First-principles data

crystal	space group	method	remark	result
tetragonal CoAl$_{12}$	I4/mmm	r²SCAN	-	volume 15.2 Å³/atom
CuAlO$_{2}$:Mg ([Mg] = 10^16.6 cm⁻³, growth temperature 880 °C, anion share 0.6, Cu share 1)	-	VASP (PBEsol)	in holes, at the solubility limit	log10 of the doping limit per cm³ 20.64